First-principles data

4H-SiC, interstitial P diffusion, q=+3; RPA+ on r2SCAN's orbitals (remark: this method missed its lab check); energy barrier for diffusion within the (0 0 1) plane: 1.51 eV
AgCu₇ (No. 225), Mn in dilute solid solution; r2SCAN (remark: it replaces Ag); enthalpy of dissolution per solute atom at saturation: -0.33 eV; solute misfit volume: -2.8 Å³ per solute atom; μ_solute: 3.9 μ_B
InCa(1 0 1) surface (No. 139), top layer Ca, then Ca and 2 In; r2SCAN; isotropic part of the surface stress tensor (positive for tension): 0.5 N/m
CrCuCaS₃(1 0 -1) surface (No. 11), top layer Ca, then S; r2SCAN; perpendicular relaxation of the outermost calcium atoms away from the slab's central plane: -0.46 Å
K6Na3GaSb4 (P63/mmc), Eu on Na's site; r2SCAN+rVV10 with HSE06 band edges; transition level ε(0/+) measured from the VBM: 1.27 eV; transition level ε(0/+) measured down from the CBM: 0.11 eV
Al₃BC₃ (No. 185), Si_B, site 4b at 1/3 2/3 0.26, in the growth that favours it most; r2SCAN with HSE06 band edges (remark: further charges may be stable); energy of formation for net charge +1 with the electron chemical potential at the VBM: 1.63 eV; energy of formation for net charge 0 with the electron chemical potential at the VBM: 2.80 eV; energy of formation for net charge -1 with the electron chemical potential at the VBM: 3.93 eV; energy of formation for net charge -2 with the electron chemical potential at the VBM: 6.15 eV; energy of formation for net charge -3 with the electron chemical potential at the VBM: 8.41 eV
MnLaSbO₆(0001) surface (No. 149), top layer a half-occupied layer of La, then 3 O, from the bulk band edges; HSE06; E_vac − E_VBM: 5.55 eV
HfZrO4 (P21), Sb on Zr's site; r2SCAN with HSE06 band edges; zero-phonon transition energy for hole capture by the q = -1 defect: 2.90 eV; lattice relaxation energy for hole capture by the -1 charge state: 1.01 eV; average phonon energy for hole capture in charge state -1: 63 meV; lower-bound Huang-Rhys factor for capture of a hole by the defect with charge -1: 16.1; ΔEb (classical, nonradiative hole capture, q = -1): 0.88 eV; vertical emission energy for radiative hole capture by the -1 state: 1.89 eV
MoN (P63/mmc), dilute Cu solute; r2SCAN (remark: it replaces Mo); enthalpy of dissolution per solute atom at saturation: 1.07 eV; solute misfit volume: -0.7 Å³ per solute atom
ErO₂H₂Cl(1 0 -1) surface (No. 11), top layer O, then H; r2SCAN+rVV10; perpendicular relaxation of the outermost oxygen atoms away from the slab's central plane: 0.00 Å
Ni₄Ca₃Si₄(1 1 0) surface (No. 217), top layer CaNi₂Si₂, then Ni; r2SCAN; workfunction: 3.50 eV
thortveitite-type V₂Zn₂O₇(0 1 0) surface, top layer Zn, then 2 O; r2SCAN; E_surf: 0.66 J m-2
rocksaline MoMgN₂(10-11) surface, top layer a half-occupied layer of Mg, then Mo, from the bulk band edges; r2SCAN; electron affinity (EA): 2.59 eV
cubic Mg₂Si, N_Si, in the growth that favours it most; r2SCAN with HSE06 band edges; energy of formation for net charge +1 with the electron chemical potential at the VBM: 2.30 eV; energy of formation for net charge 0 with the electron chemical potential at the VBM: 2.75 eV
alpha-Al2O3 (R-3c), Si on Al's site next to a vacancy of O; r2SCAN (remark: Si_Al–v_O can rearrange into a lower defect); association energy (positive if bound) for Si_Al• + Va_O•• -> (Si_Al–Va_O)•••: -0.80 eV; association energy (positive if bound) for Si_Al• + Va_O• -> (Si_Al–Va_O)••: -0.38 eV; association energy (positive if bound) for Si_Al• + Va_O× -> (Si_Al–Va_O)•: 0.32 eV; association energy (positive if bound) for Si_Al′ + Va_O× -> (Si_Al–Va_O)′: 1.84 eV
CoGa3 (P42/mnm), (111) surface, ending in half a plane of Ga over Ga; r2SCAN; workfunction: 4.30 eV